First-principles data

Be2ZnHgS4 (Pm) by DFT (PBEsol) => mh* (harmonic average over directions) 0.862 m_e, G_Hill 38.92 GPa, Hill-averaged Young's modulus 100.4 GPa, max. Γ phonon freq. (computed cell) 582.6 1/cm, ΔE_mix vs. Pmn21 BeZnS₂ and Pmn21 BeHgS₂ 6.658 meV atom⁻¹, Voigt-Reuss-Hill Poisson ratio ν_VRH 0.290
Ba3Sr3S2Te2Se2 (P2/m) by r2SCAN meta-GGA => mh* (harmonic average over directions) 0.489 m_e, G_Hill 23.97 GPa, Hill-averaged Young's modulus 59.78 GPa, ΔE_mix vs. P2/m Ba₃STeSe and P2/m Sr₃STeSe 38.38 meV atom⁻¹, Voigt-Reuss-Hill Poisson ratio ν_VRH 0.247, polycrystalline longitudinal sound velocity 3.969 km/s
Cs₂K₂CdP₂ (R-3m, no. 166) by mBEEF => mh* (harmonic average over directions) 1.735 m_e
CaSiN₂ (I-42d, no. 122) by MS1 => mh* (harmonic average over directions) 1.347 m_e